First-principles data

Formula  Symmetry  Case  Functional  Remark  Result
tetragonal CNTi₂  I4₁/amd  In-for-C substitution (In_C), an ordered alloy  r2SCAN  -  Bader charge on In -0.43 e; In site moment, m(In) 0 μB; relaxation volume ΔV_rel 17.7 Å^3; minimum In-Ti distance 2.41 Å; minimum In-C distance 3.04 Å; minimum In-N distance 3.05 Å
zinc-blende InP  F-43m  N on P's site next to interstitial H, charge +1  r2SCAN  -  3-atom average of the In net atomic charge (Bader) at 2.4 Å from the defect center 0.97 e; Bader effective charge of an individual In atom at a distance of 3.1 Å from the defect center 0.75 e; 4-atom average of the P net atomic charge (Bader) at 4.1 Å from the defect center -0.83 e; 3-atom average of the P net atomic charge (Bader) at 4.2 Å from the defect center -0.81 e; 3-atom average of the P net atomic charge (Bader) at 4.3 Å from the defect center -0.83 e
cubic RuTi intermetallic  Pm-3m  vacancy-assisted In migration, on Ru's site, paired with a vacancy of Ru  r2SCAN  a structure wasn't relaxed in its final electronic state  Q_Bader(In), lowest-energy state -0.53 e; In magnetic moment in the lowest-energy configuration 0 μB; ground-state relaxation volume 3.7 Å^3; d_min(In-Ti) in the lowest-energy configuration 2.73 Å; d_min(In-Ru) in the lowest-energy configuration 3.03 Å